First-principles data

Task: estimate the scalar-relativistic LDA result for an isolated Ar⁰–Cs⁰ atom pair (lowest state found, referenced to the free atoms) (remark: not checked against measurements).
Answer: interaction energy at a separation of 3.25 Å 0.010 eV, interaction energy at a separation of 3.5 Å -0.025 eV and interaction energy at a separation of 3.75 Å -0.035 eV